Computed values

[HSE06 + spin-orbit coupling] ZnBeS₂ (Pmc2₁), positive charge carriers (holes): highest power factor normalised by the relaxation time at 300 K = 5.9 ×10¹⁰ W/(m K² s), highest power factor normalised by the relaxation time at 600 K = 22 ×10¹⁰ W/(m K² s), highest power factor normalised by the relaxation time at 900 K = 45 ×10¹⁰ W/(m K² s)